DFT results

monoclinic C$_{6}$H$_{11}$NO$_{4}$ (space group No. 5) | r²SCAN | r2SCAN gap without the coupling: 5.13 eV
triclinic Sr$_{22}$Nb$_{10}$O$_{47}$ (space group No. 1) | r²SCAN | r2SCAN gap without the coupling: 3.12 eV
C4H12AuN (space group P4/nmm, no. 129) | r²SCAN | r2SCAN gap without the coupling: 3.53 eV
orthorhombic CsKZnH$_{4}$ (space group No. 63) | r²SCAN | r2SCAN gap without the coupling: 3.84 eV
trigonal La$_{2}$SeS$_{2}$ (space group No. 164) | r²SCAN | r2SCAN gap without the coupling: 2.47 eV
rhombohedral BaMg(SeO$_{4}$)$_{2}$ (space group No. 148) | r²SCAN | r2SCAN gap without the coupling: 4.64 eV
orthorhombic ZnSeO$_{4}$ (space group No. 63) | r²SCAN | r2SCAN gap without the coupling: 2.89 eV
C13H15N3O2S (space group P-1) | r²SCAN | r2SCAN gap without the coupling: 4.43 eV
rhombohedral CaPdO$_{3}$ (space group No. 148) | r²SCAN | r2SCAN gap without the coupling: 1.66 eV
orthorhombic CsMg$_{2}$P$_{3}$O$_{10}$ (space group No. 60) | r²SCAN | r2SCAN gap without the coupling: 5.76 eV
monoclinic Hf$_{2}$(PO$_{4}$)$_{2}$(SeO$_{4}$) (space group No. 9) | r²SCAN | r2SCAN gap without the coupling: 4.26 eV
rhombohedral Zn$_{2}$In$_{2}$S$_{5}$ (space group No. 160) | r²SCAN | r2SCAN gap without the coupling: 0.38 eV [expt.: band gap 2.5 eV (IIIa, 300 K, direct, E perpendicular to c, reflection)]
triclinic KSb$_{2}$Se$_{4}$ (space group No. 2) | r²SCAN | r2SCAN gap without the coupling: 1.26 eV
monoclinic H$_{2}$TeCl$_{6}$ (space group No. 15) | r²SCAN | r2SCAN gap without the coupling: 3.23 eV
KLiScCl5 (space group C2/c) | r²SCAN | r2SCAN gap without the coupling: 4.10 eV
Rb2Sn3Cl8 (space group C2/m) | r²SCAN | r2SCAN gap without the coupling: 3.09 eV
triclinic C$_{19}$H$_{15}$O$_{2}$P (space group No. 2) | r²SCAN | r2SCAN gap without the coupling: 2.57 eV
monoclinic Sn$_{2}$Cl$_{3}$F (space group No. 12) | r²SCAN | r2SCAN gap without the coupling: 2.68 eV
monoclinic C$_{10}$H$_{6}$AgNO$_{2}$ (space group No. 15) | r²SCAN | r2SCAN gap without the coupling: 1.80 eV
tetragonal Na$_{2}$LaYF$_{8}$ (space group No. 119) | r²SCAN | r2SCAN gap without the coupling: 7.43 eV
SnRuTe (space group P21/c) | r²SCAN | r2SCAN gap without the coupling: 0.27 eV
Li2ThGeSe4 (space group P2/m) | r²SCAN | r2SCAN gap without the coupling: 1.34 eV
tetragonal KLiSe (space group No. 129) | r²SCAN | r2SCAN gap without the coupling: 3.22 eV
cubic Ga$_{4}$SbAs$_{3}$ (space group No. 215) | r²SCAN | r2SCAN gap without the coupling: 0.49 eV [expt.: GaAs0.75Sb0.25 (alloy, F-43m): band gap 1.08 eV (film, 300 K, photoemission)]